ilmenite-type CuVO₃ (R3̄) by DFT-LDA -> mean atomic volume 9 Å³ per atom
Mn1 Ti2 V3 (R3̄m) by r2SCAN+rVV10 -> mean atomic volume 14 Å³ per atom